HSE06 run on Cd2Hg2STe3 in R3m, (11-20) surface, 11.2 Å film finished: calculated smallest direct gap = 1.334 eV
HSE06 run on monoclinic HKO in #14, (010) slab, thickness t = 5.9 Å finished: calculated smallest direct gap = 4.250 eV
HSE06 run on monoclinic Ba2Cu2HfS5 in #12, (010) slab, thickness t = 7.8 Å finished: calculated smallest direct gap = 2.325 eV
HSE06 run on rhombohedral MgPb3S4 in #166 finished: calculated smallest direct gap = 1.221 eV
WC run on trigonal BeHgMgS3 in #156, (11-20) slab, thickness t = 7.7 Å finished: calculated smallest direct gap = 1.913 eV
HISS run on orthorhombic AgSScSe2Sr in #63, (110) slab, thickness t = 11.5 Å finished: calculated smallest direct gap = 2.791 eV
HSE12s run on SbAlTe3 in P21/m, (010) surface, 6.1 Å film finished: calculated smallest direct gap = 1.406 eV
GW (G0W0@r²SCAN) run on tetragonal bismuth oxide bromide, 2D sheet, 2-layer stack finished: calculated smallest direct gap = 4.420 eV; vs expt.: bulk BiOBr (P4/nmm): smallest direct gap 3.0 eV (293 K, optical absorption)